Simulation summary

transition-state theory on rev-vdW-DF2//r²SCAN+rVV10 run on Si(100)-(2×1) slab fully H-capped at the dimers, one H per dimer atom, etch step (*Ge)(*Si)(*SiH)SiF + HF(g) → (*Ge)(*Si)SiF2 + *SiH2 (HF breaking the Si-Si dimer bond; Ge in place of one of the site's Si neighbours), 1.18 nm^2 surface supercell (remark: r2SCAN+rVV10 missed its lab check on barriers) finished: log10 of the gas-surface reaction rate per open site in s⁻¹ at 1 Torr and 25 °C, gas phase as the initial state = -14.3, log10 of the gas-surface reaction rate per open site in s⁻¹ at 1 Torr and 250 °C, gas phase as the initial state = -6.8, log10 of the gas-surface reaction rate per open site in s⁻¹ at 1 Torr and 600 °C, gas phase as the initial state = -2.7, log10 k (k in s⁻¹) at 25 °C, starting from the adsorbed state = -9.8, log10 k (k in s⁻¹) at 250 °C, starting from the adsorbed state = -0.3, log10 k (k in s⁻¹) at 600 °C, starting from the adsorbed state = 4.8
transition-state theory on HSE06-D3(BJ)//r²SCAN+rVV10 with a CCSD(T) cluster correction run on α-cristobalite SiO2(101) with 4.9 single silanols per nm², etch step (*O)3SnF + HCl(g) → (*O)2SnClF···*OH (HCl adding across the Sn-O back bond; Sn in place of the reacting Si atom), 1.63 nm² cell (remark: r2SCAN+rVV10 missed its lab check on barriers) finished: log10 of the elementary-step rate per free surface site in s⁻¹ from the gas at p = 1 Torr and T = 25 °C = 3.0, log10 of the elementary-step rate per free surface site in s⁻¹ from the gas at p = 1 Torr and T = 250 °C = 2.7, log10 of the elementary-step rate per free surface site in s⁻¹ from the gas at p = 1 Torr and T = 600 °C = 2.7, log₁₀ of the surface reaction rate constant k (s⁻¹) from the adsorbed state at 25 °C = 5.4, log₁₀ of the surface reaction rate constant k (s⁻¹) from the adsorbed state at 250 °C = 8.3, log₁₀ of the surface reaction rate constant k (s⁻¹) from the adsorbed state at 600 °C = 9.8